DFT results

rev-vdW-DF2 run on TiMo3S6Te2 [P3m1], in the ZrMo3S6Te2 lattice finished: electronic density of states near the Fermi level (within about 0.4 eV) = 0.255 states/eV per atom
HSE12s run on MnPd4Ag [P-1], on the lattice of MnPd4Cu finished: net spin moment = 0.0 μB per atom